First-principles data

Within scalar-relativistic ωB97M-V, an isolated pair of neutral Y and Pt atoms (lowest electronic state found, spin-unrestricted) (remark: unlike r2SCAN's) is found to have a twice the total spin projection (2S_z) at 0.8 Å of 1. Within scalar-relativistic r2SCAN, a free pair of neutral strontium and cadmium atoms (for the lowest-energy unrestricted determinant found) is found to have a twice the total spin projection (2S_z) at 1.4 Å of 2, a twice the total spin projection (2S_z) at 1.5 Å of 2, a twice the total spin projection (2S_z) at 1.6 Å of 2, a twice the total spin projection (2S_z) at 1.8 Å of 2, a twice the total spin projection (2S_z) at 2 Å of 2 and a twice the total spin projection (2S_z) at 2.2 Å of 2. an isolated pair of neutral V and In atoms (lowest electronic state found, spin-unrestricted) was studied in scalar-relativistic MP2 (remark: unlike r2SCAN's), where its twice the total spin projection (2S_z) at 0.45 Å equals 0.00, its twice the total spin projection (2S_z) at 1.1 Å equals 2, its twice the total spin projection (2S_z) at 1.3 Å equals 0.00, its twice the total spin projection (2S_z) at 1.4 Å equals 0.00, its twice the total spin projection (2S_z) at 1.5 Å equals 6 and its twice the total spin projection (2S_z) at 2.4 Å equals 4. Within scalar-relativistic Hartree-Fock, an isolated pair of neutral Ir atoms (lowest electronic state found, spin-unrestricted) (remark: unlike r2SCAN's) is found to have a twice the total spin projection (2S_z) at 0.6 Å of 4, a twice the total spin projection (2S_z) at 1 Å of 4, a twice the total spin projection (2S_z) at 1.2 Å of 2, a twice the total spin projection (2S_z) at 1.6 Å of 2, a twice the total spin projection (2S_z) at 1.8 Å of 4 and a twice the total spin projection (2S_z) at 2 Å of 6.